amorphous InGaZnO4 cooled from the melt at 3 K/ps, In atom (bonded to 5 O; 2.50 Å from the defect) (the higher in coupling of 2 such) at an O vacancy holding two H (charge +2; as one H on metal and a hydroxyl; the missing O was bonded to 2 In and 1 Zn; nearest metals In at 2.1 Å, Zn at 2.1 Å, In at 2.2 Å, Ga at 2.9 Å and Zn at 3.4 Å)
functional: DFT (r2SCAN)
remark: such values missed their lab check, which had only other elements; a learned potential made the glass
¹¹⁵In NQCC (C_Q): 396 MHz
quadrupolar asymmetry parameter η_Q: 0.79